First-principles data

* Si on C's site near the interface of SiO2 on the polar faces of 4H-SiC, 0.4 Å into the 4H-SiC from interface 2, the C face, (000-1), of 4H-SiC against SiO2, at a site bonded to 4 Si: HSE (remark: one site in one model; a metastable level; includes a wider rearrangement of the stack; not converged with the cell's size; this method missed its lab check) thermodynamic charge-state transition energy (-1/-2) measured from the valence band top of 4H-SiC 2.79 eV, energy of the 4H-SiC CBM above the -1/-2 transition level 0.34 eV, thermodynamic transition level ε(-1/-2) relative to the valence band maximum of amorphous SiO2 5.14 eV, energy from the -1/-2 transition level up to the amorphous SiO2 CBM 2.33 eV